At the DFT-PBEsol level, Mg2La3ScZr2O2 (Fmmm) (remark: doubtful: the cell and its end members may not have kept one structure) shows a ΔE_mix vs. P4/mmm MgSc2ZrO and P4/mmm MgLa2ZrO of 36.91 meV/atom.